First-principles data

Q: What does DFT (PBE) give for InN3ScY in P-3m1, #164 (+1.5% equibiaxial strain in (0001), other strain components zero)?
A: The mean electron mass is 0.36 electron masses.

In the lab, unstrained TiO2 (anatase, I41/amd) shows an electron mass of 1 m_e (smallest effective mass, slightly oxygen-deficient).
Q: What does optB88-vdW give for α-PbO2-type titania (uniaxial [001] strain of +0.8%) (remark: doubtful: the differences between the cells may be largely numerical noise or rounding)?
A: The mean electron mass is 2.05 electron masses.

Q: What does DFT (PBEsol) give for AgCs2I6Lu in Fm-3m, #225?
A: The mean electron mass is 0.21 electron masses.

Task: estimate the DFT-LDA result for a sheet of HfZrS4 (+1.6% uniaxial strain along a shortest lattice vector) (remark: doubtful).
Answer: mean electron mass 0.40 electron masses